rev-vdW-DF2//r²SCAN+rVV10 run on Si(100)-2×1:H, with a single H on every dimer atom, reaction HfI4 → HfI3* + I* (opening one of the surface's Si-Si bonds), 1.18 nm² supercell (remark: r2SCAN+rVV10 missed its lab check on barriers; a lower path may exist) finished: activation barrier (from the adsorbed state) = 2.19 eV, transition-state energy (relative to the separated reactants) = 1.72 eV
DFT-r2SCAN run on AlRu (Pm3̄m), free-standing (110) slab, 2.95 nm thick,, 14 atomic planes, ordered array of 7.9 H adatoms per nm² on the upper surface, at 300 K, current flow in the [001] direction (remark: not checked against measurements; a slightly lower magnetic state may exist) finished: ballistic conductance per width (Fermi level shifted by -0.2 eV) = 45.8 G₀/nm, ballistic conductance per width (Fermi level shifted by -0.1 eV) = 44.5 G₀/nm, ballistic conductance per width (Fermi level shifted by +0.1 eV) = 40.7 G₀/nm, ballistic conductance per width (Fermi level shifted by +0.2 eV) = 38.2 G₀/nm
r²SCAN molecular dynamics run on NiAl(110) surface without adsorbates, recoil ejection of Al from the surface, kick along the outward normal to the Al atom, which has 6 Al-Ni and 4 Al-Al bonds to the surface and is outermost, 0.92 nm² cell at 0 K (remark: not checked against measurements) finished: outward kinetic energy left to the Al once it has escaped (estimated after a recoil of 6.623 eV) = 0.21 eV, outward kinetic energy left to the Al once it has escaped (estimated after a recoil of 9.074 eV) = 2.70 eV
r²SCAN ΔSCF run on α-quartz SiO2 (P3221), As on Si's site next to interstitial O, charge +1, atom: O with 1 O at 1.48 Å and 1 As at 1.73 Å, part of the defect (remark: such values missed their lab check; less sure, as charge may have moved towards the hole) finished: core-level O 1s binding-energy shift (relative to the perfect crystal) = 2.92 eV, final-state (screening) part of the O 1s shift (relative to the perfect crystal) = -1.15 eV
r²SCAN on r²SCAN+rVV10 geometries run on pristine (0001) facet of α-phase Al₂O₃, intact adsorbed MoOCl4, θ = 0.73 nm⁻² (remark: partly dissociated, with a bond stretched by over 18%; a bond of the surface opens) finished: shift of the vacuum level by the adsorbate (relative to the adsorbate-free surface) = 0.40 eV
HSE06 on r²SCAN+rVV10 geometries run on vacancy-compensated Zn-doped Hf₀.₅Zr₀.₅O₂ (monoclinic, P21/c) with 6.25% Zn on cation sites and 3.12% vacancies on O sites, fully relaxed, single Hf₁₅Zr₁₅Zn₂O₆₂ SQS (remark: not checked against measurements) finished: highest filled level relative to the polar Pca21 phase's (aligned at the anions) = -0.01 eV, lowest empty level relative to the polar Pca21 phase's (aligned at the anions) = -0.14 eV
r²SCAN+rVV10 run on free-standing (101) slab of monoclinic (P21/c) HfO₂ with 7 cation layers, clean surface (remark: not checked against measurements) finished: effective coordination number in cation layer 1 (counted from the surface, mean of both faces) = 4.8, effective coordination number in cation layer 2 (counted from the surface, mean of both faces) = 5.9, effective coordination number in cation layer 3 (counted from the surface, mean of both faces) = 6.7, effective coordination number in cation layer 4 (counted from the surface, mean of both faces) = 6.5
DFT-r2SCAN run on hafnon (HfSiO₄), V_{O}, net magnetization 1 μB (q = +1), 0 μB (q = 0) (remark: one charge is never the lowest (negative U); this method missed its lab check) finished: transition level above valence band (+1/0) = 2.27 eV, transition level below conduction band (+1/0) = 3.73 eV
optB88-vdW//rev-vdW-DF2 run on the reaction SiCH2CHCH2* → CH2CHCH2* + Si* on Si-terminated MnP-type RhSi(011) (axes b < a < c) (remark: the same calculation in rev-vdW-DF2 missed its lab check; no saddle was found on the path) finished: energy of the proposed path's top above the adsorbed reactant = 0.24 eV
r²SCAN on r²SCAN+rVV10 geometries run on Mo(110), with half a layer of O in threefold hollows (2×1), N atom (in H3N2; bonded to 2 H and N, and to Mo of the surface) of the adsorbed product of the step N2H4 → NHNH2* + H* (N2H4 dissociates at a bond to H), coverage 0.89 per nm² (remark: the product may have lower forms) finished: Bader charge of N (ground state) = -0.82 e, Bader charge of N (with the core hole, counting its charge) = -1.03 e, adsorbate's gain of Bader electrons with the core hole (which overstates the charge transfer) = 0.51
r²SCAN+rVV10 with PBEsol's Born charges and ε∞ run on TiO₂:Al (rutile, 2 Al_Ti + 1 V_O in 16 f.u.), lowest-energy ordering sampled, (101) thin film, biaxial misfit strain of +1%, P1 structure, undistorted rutile axes, clamped single domain at 0 K (remark: this method missed its lab check; the rutile cell can't hold a distortion that may lower it; functionals disagree over twofold along one direction; for one orientation of the dopants; the cell is polar, so this may be a frozen ferroelectric's response; undoped rutile TiO2 comes out much too soft) finished: mean static permittivity = 199, static permittivity normal to the film = 296, static permittivity along a = 109, static permittivity along b = 113, static permittivity along c = 376
rev-vdW-DF2 run on RuCp2 adsorbed on bare Co(0001), coverage 1.19 per nm², intact (remark: the same calculation in r2SCAN+rVV10 missed its lab check; at best metastable, as a reacted form is lower in r2SCAN+rVV10) finished: adsorption energy (negative if bound) = -0.66 eV